{"compound": "Si on C's site near the interface of SiO2 on 4H-SiC(1-100)", "system": "5.6 Å into the 4H-SiC from interface 1, at a site bonded to 4 Si", "method": "TASK", "remark": "one site in one model; the same calculation in HSE06 missed its lab check", "+1/0 trap level above the valence band edge of 4H-SiC [eV]": 0.14}